Simulation summary

compound  space group  system  theory  result
C11H12FIN4O3  P1  -  r2SCAN+D3(BJ)  computed smallest direct gap 3.313 eV
La2CuP2O  C2/m  under biaxial strain of -1.5% in the (001) plane  PBEsol  density of states within about 0.4 eV of the Fermi level 0.154 states/eV per atom; energy relative to the unstrained cell 6.118 meV/atom; mean in-plane stress, positive in tension -3.280 GPa
In2Si2O7  C2/m  -  HSE06  shortest distance from Si to its first shell of neighbours 1.610 Å; longest distance from Si to its first shell of neighbours 1.634 Å
Zr2Pt2GaBi  I-42d  -1% biaxial strain in the (110) plane  PBEsol  computed smallest direct gap 0.909 eV
Ag2ZnSiSSe3  P1  -  HSE06  density 5.111 g/cm³; mean distance to the nearest neighbour 2.330 Å
PAt3  R-3  +1.5% biaxial strain in the (0001) plane  rev-vdW-DF2  volume 38.3 Å³ per atom
Sc4RhPt2Ga  R-3m  -  r2SCAN  density of states within about 0.2 eV of the Fermi level 0.497 states/eV per atom
Sr3ZnO4  Amm2  -  MACE-MPA-0 (machine-learned potential)  volume 20.2 Å³ per atom